Simulation summary

PBEsol run on ordered Hf₀.₂₅Zr₀.₅Ti₀.₂₅N (P4mm, no. 99), Nb-for-Zr substitution (site 1 of 2), 1 of 8 replaced finished: energy of substitution = 1.32 eV
BEEF-vdW run on intermetallic LaAg₂Zn, (11-20)-oriented film, around 11 Å in thickness, indices relative to the ordered structure's axes, outermost Ag exchanged for Cu finished: E_vac − EF = 3.63 eV
PBEsol run on intermetallic Sc₂Au₃In (P-3m1, no. 164) finished: density of states within about 0.4 eV of the Fermi energy = 0.512 states/eV per atom, Voigt–Reuss–Hill shear modulus = 31.47 GPa, Young's modulus (Voigt–Reuss–Hill average) = 86.44 GPa, elastic modulus C11 = 179.7 GPa, elastic modulus C12 = 96.98 GPa, elastic modulus C13 = 74.55 GPa
HSE12s run on intermetallic La₂Ag₃Cu₂ (C2/m, no. 12), Pb-for-Ag substitution (11-fold site), 1 of 12 replaced finished: density of states within about 0.4 eV of the Fermi energy = 0.506 states/eV per atom
r2SCAN run on ordered Ga₀.₈Al₀.₂As₀.₆Sb₀.₄ (R3m, no. 160) finished: lattice parameter along the a axis = 4.153 Å, unit-cell parameter c = 50.82 Å, ρ_calc = 5.082 g/cm3, average nearest-neighbor distance = 2.504 Å, shortest interatomic contact = 2.456 Å
HSE12 run on Y2PdAg (Fm-3m), Zn substituting for Ag, 1 in 8 finished: density of states within about 0.4 eV of the Fermi energy = 0.525 states/eV per atom
HSE06 run on ScSbSe(1 1 0) surface (P4/nmm, no. 129), 5.4 Å thick film (remark: doubtful) finished: density of states within about 0.2 eV of the Fermi energy = 0.407 states/eV per atom
r2SCAN+SOC run on intermetallic HfIrRhSn (I-4m2, no. 119), neutral vacant Ir site, 32-atom supercell (remark: doubtful: the average over energy may be far from the value at the Fermi level itself, and can even change the other way) finished: density of states within about 0.4 eV of the Fermi energy = 0.290 states/eV per atom
r2SCAN run on copper phosphide (CuP₂) (P2₁/c, no. 14), (0 0 1) surface, 10.3 Å thick film finished: E_vac − EF = 5.35 eV
r2SCAN+D3(BJ) run on yttrium scandium indium nitride (YSc₄In₃N₈) (C2/m, no. 12), C-for-N substitution (next to 2 In, 2 Sc and 2 Y), 1 of 16 replaced finished: energy of substitution = 3.93 eV
MS-B86bl run on Nb3Te (Pm-3n) finished: density of states within about 0.4 eV of the Fermi energy = 0.512 states/eV per atom
HISS run on ordered Sn₀.₅Ge₀.₅Se (P2₁/c, no. 14) finished: average electron effective mass = 0.28 m0